Simulation summary

[DFT-r2SCAN] AgScP2O7 (space group C2): formation energy = -2.51 eV/atom